Simulation summary

Within r2SCAN, hexagonal Ti₄ZnInC₂ [P6̄m2, no. 187] is found to have an occupation n_3d per Ti atom of 2.8, a titanium 3d band centre (filled states only, Fermi level at zero) of -2.11 eV, an occupation n_3d per Zn atom of 10, a zinc 3d band centre (filled states only, Fermi level at zero) of -6.76 eV, an occupation n_5s per In atom of 1.2 and an indium 5s band centre (filled states only, Fermi level at zero) of -5.48 eV.